DFT (PBEsol) predicts that Cd$_{3}$Zn$_{3}$O$_{2}$Te$_{4}$ in Cm, No. 8 has a mean density of states in a window of roughly ±0.4 eV centred on E$_{F}$ of 0.166 states/eV per atom. DFT (r2SCAN) gives MoNi$_{2}$ in Cmcm, No. 63 a mean density of states in a window of roughly ±0.2 eV centred on E$_{F}$ of 0.527 states/eV per atom, an intraband plasma frequency ω$_{p}$ (isotropic average) of 3.693 eV and a direction-averaged ρλ of 13.35 10⁻¹⁶ Ω m².